DFT results

r²SCAN+rVV10 run on Al-Ta co-doped m-Hf0.5Zr0.5O2 (P21/c), 3.12 cat% Al and 3.12 cat% Ta, 0 GPa, Hf15Zr15AlTaO64 quasirandom supercell, single configuration finished: Ta effective coordination number = 6.5, average bond length of Ta = 2.039 angstrom, O effective coordination number = 3.4, average bond length of O = 2.123 angstrom
a collision-limit estimate on r²SCAN-D4//PBE0-D3(BJ) run on gas-phase reaction AlCl2(OH) → AlCl(OH) + Cl (remark: not checked against measurements) finished: upper limit of log10 k∞ (k∞ in s⁻¹) at 200 °C = -36.1, upper limit of log10 k∞ (k∞ in s⁻¹) at 300 °C = -26.9, upper limit of log10 k∞ (k∞ in s⁻¹) at 400 °C = -20.5